DFT results

H–Si(110) (every top-layer Si singly H-terminated), reaction MoCl5 → MoCl4* + Cl* (opening one of the surface's Si-Si bonds), in-plane cell area 1.25 nm²
functional: HSE06-D3(BJ)//r²SCAN+rVV10
remark: r2SCAN+rVV10 missed its lab check on barriers; a higher saddle may lie on the way; a spin crossing wasn't calculated; other bonds change too
transition-state energy (relative to the separated reactants): 0.49 eV
largest barrier from a minimum on the path itself: 1.47 eV